Computed values

Calculations on CsCl-type cobalt monosilicide (No. 221) (+1% axial strain in the [001] direction) with LDA yield a lowest zone-centre optic mode frequency (negative when imaginary) of 281.9 cm-1.

With PET-OMat-S (machine-learned potential), we obtain for tetragonal Ag$_{2}$AuIn (No. 123) a lowest zone-centre optic mode frequency (negative when imaginary) of 61.58 cm-1.